Task: estimate the SevenNet-l3i5 (machine-learned potential) result for ZrPb₃O₈ in C222, #21 (remark: doubtful: the cell and its end members may not have kept one structure).
Answer: E_mix (ref. PbO₂ and ZrO₂, both I41/amd) 11.78 meV per atom